Calculated properties

| crystal | symmetry | system | method | remark | result | observed |
|---|---|---|---|---|---|---|
| HgMnAl4Se8 | F-43m, no. 216 | - | DFT-PBEsol | not the ground state | hole mass (harmonic mean over directions) 0.461 m_e; largest spin moment on one atom 4.188 μB | - |
| LaLuAl2O6 | P4/mmm | - | DFT-PBE | - | energy of formation -3.19 eV/atom | - |
| SnGeSi2O8 | Cmmm | - | DFT-PBE | - | mean electron mass 0.29 m_e | - |
| BC8 Si | - | +3% biaxial strain parallel to (001) | DFT-PBEsol | - | calculated band gap 0.00 eV | unstrained Si (BC8, Ia-3): band gap 0.03 eV (direct) |
| SnPbSeTe | R3m, no. 160 | - | rVV10 | - | energy of formation -0.43 eV/atom | - |
| GeHf2N4 | Pm, no. 6 | - | HSE06@PBE | - | calculated band gap 2.55 eV | - |
| GeSb2Te4 | - | sheet | DFT-HSE06 | doubtful | ionization energy 4.84 eV | - |
| CdTe | - | -3% biaxial strain parallel to (001) | DFT-r2SCAN | - | energy relative to the unstrained cell 8.907 meV/atom; mean in-plane stress, positive in tension -1.332 GPa | - |